Simulation summary

1. HfSiS (space group P4/nmm), pair: S Si: PET-MAD scaled to r2SCAN, in a cluster expansion on structures that the potential relaxed and DFT didn't proportion of anti-site defects at 1000 K (MLIP-based CE, DFT-scaled) 0.0 %, E_ord (MLIP-CE, scaled to DFT) 428 meV per atom